First-principles data

[LC-ωPBE] Na2SrThTe4 (space group P2/m, monoclinic), S at the Te position (S_Te) (next to 3 Na, 1 Sr and 2 Th), 1 in 16: theoretical largest energy gap near the Fermi level = 6.320 eV, theoretical E_LUMO − E_HOMO = 6.320 eV
[HSE06] TiPbO4 (space group I4_1md, tetragonal), neutral O vacancy (V_O) (next to 1 Pb and 2 Ti), 24-atom cell: theoretical largest energy gap near the Fermi level = 2.114 eV, theoretical E_LUMO − E_HOMO = 2.114 eV